Computed values

- Fe4Co2Al3Si3 (Imm2): LDA (remark: doubtful: it includes the strain energy of another functional's geometry) energy of mixing from Co2AlSi and Fe2AlSi in the Fm-3m structure -42.19 meV/atom